Computed values

r2SCAN+rVV10 run on rhombohedral SrNiF6(10-10) with a tetragonal Y2Ge2O7(001) overlayer finished: smallest cross-interface atomic separation = 2.25 Å
r2SCAN+rVV10 run on orthorhombic LaOS(110) with a monoclinic Bi2Se3O10(110) overlayer finished: ideal work of separation = 0.74 J m⁻², smallest cross-interface atomic separation = 1.73 Å, interface dipole potential = 0.99 eV
HSE06+SOC run on InAsSb (Sb content 37.5%)/InAlSb (In content 56.25%), (001) orientation, at the in-plane lattice constant of In0.5625Al0.4375Sb (remark: a layer has next to no gap) finished: conduction-band offset (second layer minus the first layer) = 1.039 eV, valence-band offset (first layer minus the second layer) = -0.014 eV, computed bandgap of the first layer = -0.142 eV, computed bandgap of the second layer = 0.883 eV
HSE06+SOC run on Al0.125Ga0.875As0.8125P0.1875/AlAsP (P content 18.75%), (001) orientation, at the in-plane lattice constant of GaAs finished: conduction-band offset (second layer minus the first layer) = -0.156 eV, valence-band offset (first layer minus the second layer) = 0.519 eV, computed bandgap of the first layer = 1.596 eV, computed bandgap of the second layer = 1.959 eV